Computed values

We ran MS2 on Mg2 Pb3 S3 Se2 (11-20) (space group R3m) (t_film = 4.0 Å) and found that its E_vac − E_CBM is 2.86 eV.
We ran PBEsol+U on plutonium oxybromide (100) (space group P4/nmm) (t_film = 4.0 Å) and found that its E_vac − E_CBM is 3.39 eV.
When Cl1 La1 O2 Pb1 (010) (space group P2_1/m) (t_film = 8.2 Å) is calculated with r²SCAN, the E_vac − E_CBM is 1.71 eV.
When a (010)-cut slab of strontium tungstate (roughly 12 angstroms thick, using the ordered phase's crystallographic axes) is calculated with HSE06, the E_vac − E_CBM is 2.57 eV.
We ran HISS on a sheet of ScAgP2Se6 (space group P-31c) (1 layer) and found that its E_vac − E_CBM is 3.63 eV.
When N2 S1 Zr2 (11-20) (space group P-3m1) (t_film = 7.2 Å) is calculated with LDA, the E_vac − E_CBM is 3.74 eV.
We ran mBEEF on Se1 Sr3 Te2 (001) (space group Immm) (t_film = 13.8 Å) and found that its E_vac − E_CBM is 2.57 eV.
We ran HISS+SOC on a 2D sheet of Sc1 Se2 (space group P-1) (2L) and found that its E_vac − E_CBM is 4.33 eV.
We ran r2SCAN+D3(BJ)-ATM on F6 Pd1 Rb2 (111) (space group Fm-3m) (t_film = 14.8 Å) and found that its E_vac − E_CBM is 4.59 eV.
When the (10-10) surface of MgCd2Se3 (space group P-3m1) (10.3 Å film) is calculated with HSE06, the E_vac − E_CBM is 4.23 eV.
We ran MS2 on barium titanium selenide (11-20) (space group P3m1) (t_film = 4.5 Å) and found that its E_vac − E_CBM is 3.31 eV.
When actinium oxychloride (100) (space group P4/nmm) (t_film = 8.4 Å) is calculated with r²SCAN, the E_vac − E_CBM is 1.06 eV.
We ran PBEsol on the (110) surface of NaCaP (space group F-43m) (14.2 Å film) and found that its E_vac − E_CBM is 2.51 eV.
When a sheet of SbInSeTe2 (space group R3m) (2 layers) is calculated with rev-vdW-DF2 (remark: doubtful), the E_vac − E_CBM is 4.52 eV.
We ran r2SCAN+D4 on As1 Fr1 K2 (110) (space group Fm-3m) (t_film = 11.7 Å) and found that its E_vac − E_CBM is 1.90 eV.
We ran HSE06 on the (100) surface of AgCd2AlO4 (space group I-42m) (12.6 Å film) and found that its E_vac − E_CBM is 6.01 eV.